First-principles data

According to r2SCAN meta-GGA, an In atom (bonded to 6 O; 3.53 Å from the defect) at an O vacancy with one H 3.5 Å away (charge -1; as H on metal; the missing O was bonded to 3 In and 1 Ga; the metals nearest to the vacant site are In at 1.6 Å, In at 1.8 Å, In at 2.2 Å, Zn at 3.5 Å and Ga at 3.6 Å) in InGaZnO4 (amorphous) (remark: such values missed their lab check, which had only other elements; a learned potential made the glass; metals trap two of the electrons, and in HSE06 such forms are almost never as stable as charge +1) has a quadrupole coupling constant C_Q of ¹¹⁵In of 269 MHz and a quadrupolar asymmetry parameter ηQ of 0.73.
At the harmonic transition-state theory on optB88-vdW//rev-vdW-DF2 level, the reaction Mo(CH2CHCH2)Cp(CO)2* → Mo(CH2CHCH2)(CO)2* + (Cp)* on Mo(321) (remark: the same calculation in rev-vdW-DF2 missed its lab check on barriers) shows a common logarithm of the rate constant of the back reaction in s⁻¹ per site, at 300 °C and unit coverages of -5.0.
According to DFT (PBEsol), V_Sn-mediated Ge_Sn diffusion in rutile SnO2 (path: the lowest for long-range travel, charge -4) (remark: depends on the cell's size; a rival form or path lies close; not checked against measurements) has a lowest principal value of the elastic dipole difference, saddle point minus orientation-averaged ground state (positive = expansive) of 1.9 eV, an intermediate principal value of the saddle-point elastic dipole tensor relative to the orientation-averaged ground state (positive = expansive) of 12.9 eV and a highest principal value of the activation elastic dipole tensor (saddle point minus orientation-averaged ground state, positive for expansion) of 18.4 eV.
At the r2SCAN+rVV10 level, the reaction O-H* + BCl3 + NH3 → O-BCl2* + NH3·HCl (first ligand exchange) on (101) face of α-cristobalite (SiO2) bearing 4.9 single silanols (≡Si–OH) per square nanometre (1.63 nm² surface cell) (remark: the saddle covers only a later part of the step) shows a Δμ⊥ per cell (TS minus unreacted surface, positive toward vacuum) of -0.12 e Å.
At the r2SCAN on HSE06 geometries level, the Ti_Hf–Li_i complex in monoclinic HfO2 in P21/c (charge -1, spin 1, about C1 symmetry, nucleus: O with 3 Hf at 2.09 to 2.18 Å and 1 Ti at 2.19 Å, 2.19 Å from the atom with the most spin) (remark: the sign means little, as η is near 1) shows a nuclear quadrupole coupling constant of ¹⁷O of -0.58 MHz.
At the r2SCAN+rVV10 level, an F atom (in C5HF6O2; bonded to C, and to Y of the surface) of reacted hexafluoroacetylacetone (enol) (split into C5HF6O2 (on Y) and H (on O)) on clean (111) facet of bixbyite-structured Y2O3 (surface coverage 0.52 nm⁻²) (remark: other products may be lower) shows a bonded F–C distance of 1.38 Å, an interatomic distance of the F-Y bond (adsorbate to substrate) of 2.71 Å and a z coordinate relative to the highest non-hydrogen atom of the slab without adsorbate of 1.4 Å.
At the LAK with a full core hole on r2SCAN geometries level, an O atom (neighbours Zn at 1.89 Å (which has 4 O), In at 2.11 Å (6 O), In at 2.18 Å (6 O), In at 2.27 Å (6 O)) in amorphous ternary oxide containing indium and zinc in a mole ratio of 2 to 1 (undefected host, quenched structure no. 7, broadening width 1 eV, energies corrected to reproduce the experimental peak in ZnO) (remark: not checked against measurements; a learned potential made the glass) shows an O K-edge XAS peak cross-section (1st of 3 peaks) of 0.81 Mb, an absolute height of the 2nd of 3 peaks in the oxygen K-edge absorption spectrum of 1.01 Mb and an O K-edge NEXAFS cross section at the 3rd of 3 maxima of 0.44 Mb.
At the HSE06 on r2SCAN+rVV10 geometries level, Sn-for-Zn substitution at the (21-30) 180° domain wall of wurtzite-structure ZnO (an IDB* broken by a kink at every 2.5 cells, which steps forward by shifting these kinks along, carrying one defect of charge +2 on every 89 Å² of wall) (remark: not checked against measurements; uncorrected for its images' field, which can attract the wall) shows a domain-wall binding energy of the defect (positive = bound) of 0.279 eV and a magnitude of the defect energy difference between the two domains of 0.002 eV.
At the rev-vdW-DF2 on r2SCAN+rVV10 geometries level, a single C atom on pristine freestanding graphene (remark: r2SCAN+rVV10 missed the one such barrier measured; bonds of the sheet break open; the atom probably desorbs more easily than it passes; changing places with one of the sheet's atoms may be far easier; changing places with one of the sheet's atoms is probably far easier; partly strain, at r2SCAN+rVV10's lattice constant) shows an activation energy for crossing the sheet from the site where it lands of 2.59 eV.
At the r2SCAN molecular dynamics level, the recoil ejection of H from the surface of H-terminated Si(110) (one H per surface Si) after addition of 4.8 HCl per nm² (primary knock-on atom H, 0.81 Å deeper than the outermost atom, 1 H–Si bond to the slab, directed along the normal toward vacuum, 1.25 nm² cell, 0 K) (remark: this method missed its lab check on differences between elements' cohesive energies) shows an Eth for recoil ejection of 4.19 eV and a recoil threshold energy normalised by the frozen-atom removal energy of 1.10.
At the DFT (PBEsol) level, random substitution of nitrogen by fluorine in TiN in Fm-3m (defect-to-lattice-site ratio 12.0:100, corresponding to 24% of the nitrogen positions) shows a mass density of 5.29 g/cm3 and a volume change relative to the perfect crystal with the same number of lattice sites (uncertainty at least 0.5 percentage points) of 6.1 %.
According to r2SCAN meta-GGA, an O atom (of a hydroxyl; neighbours Ga at 1.91 Å (which has 4 O), Ga at 2.03 Å (5 O); H at 1.005 Å; 1.0 Å from the defect) at interstitial H (charge -1; as a hydroxyl; nearest metals Ga at 2.5 Å, Ga at 2.5 Å, Ga at 2.6 Å, Ga at 2.6 Å and Ga at 2.9 Å) in amorphous ternary oxide containing indium and gallium in a mole ratio of 1 to 5 (remark: such values missed their lab check; a learned potential made the glass; metals trap two of the electrons, and in HSE06 such forms are almost never as stable as charge +1; includes a lasting rearrangement of the glass) has a ¹⁷O C_Q of 5.72 MHz and a quadrupolar asymmetry parameter ηQ of 0.32.
At the harmonic transition-state theory on r2SCAN+rVV10//rev-vdW-DF2 level, the reaction Rh(hfac)(CO)2* → Rh(CO)2* + hfac* on Rh(111) precovered with 10.2 Si per nm² (1.57 nm² cell, hfac: hexafluoroacetylacetonate) (remark: the same calculation in rev-vdW-DF2 missed its lab check on clean surfaces' barriers; the surface itself rearranges; the slab's lower magnetic state isn't used; may be too fast, as any rise to the separated fragments isn't counted) shows a 200 °C forward rate constant, log10(k/s⁻¹) of 10.3, a 300 °C forward rate constant, log10(k/s⁻¹) of 10.8 and a 400 °C forward rate constant, log10(k/s⁻¹) of 11.2.
According to ωB97M-V/SMD//B3LYP-D4 with no outer waters, the Ru(SO4)2(H2O)4²⁻ ion in water solution (octahedral, singlet, ligand bound by 2 sulfuryl O; ligand, in any protonation state: sulfate) has a Wiberg bond order from Ru to the ligand's sulfuryl O of 0.32, a lowest Ru–H2O bond order (Wiberg) of 0.28 and a maximum ruthenium–water bond order (Wiberg) of 0.29.
According to harmonic transition-state theory on rev-vdW-DF2, *CH3CH(CH3)OH → *CH3C(CH3)OH + *H on Ru(0001) predosed with oxygen to 9.8 atoms nm⁻² (1.02 nm² surface supercell) (remark: this method missed its lab check on clean surfaces' barriers; the barrier may be too high, as the path starts above the reactants' lowest state; the barrier may be too low, as DFT didn't follow the whole path; may be too fast, as any rise to the separated fragments isn't counted) has a 200 °C forward rate constant, log10(k/s⁻¹) of -2.2, a 300 °C forward rate constant, log10(k/s⁻¹) of 0.5, a 400 °C forward rate constant, log10(k/s⁻¹) of 2.4 and a log10 of the reactive uptake coefficient at 300 °C, excluding site blocking by the layer of -5.8.
According to PBE0-D3(BJ)//ωB97X-D3(BJ), the gas-phase oxidative addition CoCp(CO) + HBr → CoHCpBr(CO) (remark: the same calculation in ωB97M-V missed its lab check on transition metals' reaction enthalpies; a species has a lower, rearranged form) has an enthalpy of reaction at 298 K of -66.6 kJ mol⁻¹.
At the transition-state theory on r2SCAN+rVV10 level, the reaction In(CH3)3(g) + H* → In(CH3)2* + CH4(g) (exchange with a surface group; the molecule's C atom bonds to the surface group's H atom, and the rest of the molecule stays on the surface) at a surface In atom on InN(0001) with adsorbed H (three-quarters of the surface atoms H-terminated, A = 1.30 nm² per cell) (remark: not checked against measurements; a carrier lies partly on the slab's underside; other bonds change too) shows a base-10 logarithm of the per-site rate (s⁻¹, per free site) of barrier crossing from the gas at 1 Torr and 400 °C of -0.4, a base-10 logarithm of the per-site rate (s⁻¹, per free site) of barrier crossing from the gas at 1 Torr and 550 °C of -0.3 and a base-10 logarithm of the per-site rate (s⁻¹, per free site) of barrier crossing from the gas at 1 Torr and 700 °C of -0.2.
At the transition-state theory with Eckart tunneling on PBE0-D3(BJ)//ωB97X-D3(BJ) level, the gas-phase addition MoO2Cl2 + SiH3N(CH3)2 → MoO(N(CH3)2)(SiH3O)Cl2 (remark: not checked against measurements; may be far slower at low pressure) shows a log10(k∞/cm³ molecule⁻¹ s⁻¹) at 100 °C of -18.2, a log10(k∞/cm³ molecule⁻¹ s⁻¹) at 200 °C of -17.9, a log10(k∞/cm³ molecule⁻¹ s⁻¹) at 300 °C of -17.6 and a log10(k∞/cm³ molecule⁻¹ s⁻¹) at 400 °C of -17.4.
According to r2SCAN+rVV10, the band of the rock of CH3 bonded to C (mixed with the twist of CH2 bonded to C and S; the higher in wavenumber of 2 such; one mode per cell) at the reacting site after the step EtSH → SEt* + H* (EtSH dissociates at a bond to H) on clean W(110) (1.1 nm² supercell) (remark: such values missed their lab check in r2SCAN+rVV10; the product may have lower forms) has a harm. freq. of 1247 cm^-1 and a harmonic wavenumber after deuteration (H → D) of 975 cm^-1.
At the r2SCAN+rVV10 level, cation-anion co-doped ZrO2 (Nb on 6.25% of metal sites, N on 3.12% of anion sites) in the antipolar orthorhombic Pbca phase (unstressed, disorder represented by a single Zr30Nb2O62N2 quasirandom cell) shows an ECN of Nb of 6.2, a mean bond length at Nb sites of 2.060 Å, an ECN of Zr of 6.8, a mean bond length at Zr sites of 2.151 Å, an ECN of O of 3.4 and a mean bond length at O sites of 2.145 Å.
According to PBEsol on HSE06 geometries, the Mg_Al–Zn_Al complex in alpha-Al2O3 in R-3c (charge 0, spin 1, about C1 symmetry, nucleus: Zn with 6 O at 1.92 to 2.24 Å, part of the defect, 2.24 Å from the atom with the most spin) has a spin-up minus spin-down electron count in the atom's Voronoi cell of 0.180 electrons.
At the r2SCAN meta-GGA level, an O atom (bonded to 4 In; 3.10 Å from the defect) at an O vacancy holding one H (charge -1; as H on metal; the missing O was bonded to 4 In; nearest metals In at 1.9 Å, In at 1.9 Å, In at 2.2 Å, In at 2.7 Å and In at 3.9 Å) in amorphous In-Ga-Zn-O (In:Ga:Zn = 4:1:1) (remark: such values missed their lab check; a learned potential made the glass; it may ionize in a larger cell; metals trap two of the electrons, and in HSE06 such forms are almost never as stable as charge +1) shows a ¹⁷O C_Q of -3.36 MHz and a quadrupolar asymmetry parameter ηQ of 0.52.
According to LC-ωPBE-D3(BJ)/SMD//B3LYP-D4, B–O bond cleavage in B(OH)2-OSi(OH)3 (a borosilicate glass cluster model) by HF2⁻ in aqueous solution (6 additional explicit water molecules, 1 M etchant, associative mechanism) (remark: this method missed its lab check) has a maximum Gibbs energy rise from the reactants or any minimum to a later transition state at 25 °C of 35.4 kJ mol⁻¹ and a common logarithm of the transition-state theory (TST) rate per bond per second in 1 molar etchant at 25 °C of 6.6.
According to RPBE//r2SCAN+rVV10, the reaction Li(NH2)* → Li vacancy + Li(NH2)(g) at a top Li atom (originally bonded to 5 F) on LiF(100) (1.18 nm² cell) (remark: not checked against measurements) has an energy required for desorption of the etch product of 2.48 eV.
At the HISS level, Sc on La's site in hexagonal La2O3 in P-3m1 (net spin 1 μB at charge +1 and 0 μB at charge 0) (remark: the host also self-traps holes; such barriers missed their lab check, and real ones can be far lower) shows a ΔEb for hole capture, q = 0 (classical, from potential energy curves along the configuration coordinate) of 0.00 eV and a hole capture barrier from Marcus theory (initial charge state 0) of 0.00 eV.
According to HSE06 hybrid DFT, the point defect Tc_Al in AlN (charge +2, spin 1, about C3v symmetry, nucleus: Al with 4 N at 1.86 to 1.97 Å, 3.07 Å from the atom with the most spin, mean of 3 alike) has a ²⁷Al CQ of 10.7 MHz, an electric field gradient asymmetry parameter of 0.34, a spin-up minus spin-down electron count in the atom's Voronoi cell of 0.010 electrons, a net s-electron spin within the atom's projector augmented-wave sphere of 0.003 electrons, a net p-electron spin within the atom's projector augmented-wave sphere of 0.005 electrons and an atomic d spin population ρd (PAW sphere) of 0.002 electrons.
According to r2SCAN-D4/SMD//B3LYP-D4, the aqueous reaction SiF3-NHSiH3 + F⁻ (Si–N cleavage, SiN_x cluster model) (microsolvated by 6 extra waters, 1 mol/L etchant, associative route, not the most favorable path found) (remark: this method missed its lab check; ωB97M-V's Si-N barriers are far below those from measured etch rates) has a maximum Gibbs energy rise from the reactants or any minimum to a later transition state at 25 °C of 23.7 kJ mol⁻¹.
According to HSE06 hybrid DFT, an O vacancy with added 2 H near the interface of SiO2 on the polar faces of 4H-SiC (5.0 Å into a-SiO2 from interface 1 (a-SiO2 on Si-face (0001) 4H-SiC)) (remark: one site in one model; the passivant doesn't stay bonded at the defect; this method missed its lab check) has a 29Si isotropic hyperfine interaction at the main spin-bearing atom, charge state +3 of -1167.8 MHz.
At the DD-r2SCAN level, the point defect V_B in h-BN in P63/mmc (spin-polarized, total moment 2 μB at charge state -1 and 1 μB at charge state -2) (remark: other motions may carry the capture; one vibration describes it poorly; the carrier changes its orbital on the way; such barriers missed their lab check, and real ones can be far lower) shows a Marcus electron-capture barrier, q = -1 of 0.17 eV.
According to r2SCAN meta-GGA, a Zn atom (bonded to 5 O at 1.94 to 2.40 Å) in amorphous ternary oxide containing gallium and zinc in a mole ratio of 1 to 2 (quenched structure 3, no defects) (remark: such values missed their lab check; a learned potential made the glass) has a ⁶⁷Zn NMR quadrupolar coupling parameter C_Q of -22.2 MHz and a quadrupolar asymmetry parameter ηQ of 0.30.
According to DFT-LDA, polar orthorhombic (Pca21) Hf0.5Zr0.5O2 with Ga on 3.12% of the cation sites and P on 3.12% of the cation sites (stress-free, one quasi-random Hf15Zr15GaPO64 cell, uniform polarization reversal through the tetragonal structure) (remark: the same calculation in r2SCAN+rVV10 missed its lab check; the tetragonal structure is distorted; real films switch at far lower fields) has an intrinsic coercive field from max. dE/dP along the path, forward switching of 15.9 MV/cm and an intrinsic Ec from the steepest slope of the path (backward) of 41.3 MV/cm.
At the transition-state theory on r2SCAN+rVV10 level, the etch step (*N)2(*NH)SiH + HF(g) → (*N)(*NH)SiHF + *NH (HF breaking the Si-N back bond (to *N)) on β-Si3N4(0001) with 6.0 Si-H and 6.0 NH per nm² (1.50 nm² cell) (remark: this method missed its lab check on barriers) shows a log10 reaction rate (s⁻¹ per free site, from gas, 1 Torr, 25 °C) of -6.4, a log10 reaction rate (s⁻¹ per free site, from gas, 1 Torr, 250 °C) of -2.8, a log10 reaction rate (s⁻¹ per free site, from gas, 1 Torr, 600 °C) of -0.9, a log10 k (k in s⁻¹, reaction from the adsorbed state, 25 °C) of -4.6, a log10 k (k in s⁻¹, reaction from the adsorbed state, 250 °C) of 2.4 and a log10 k (k in s⁻¹, reaction from the adsorbed state, 600 °C) of 6.1.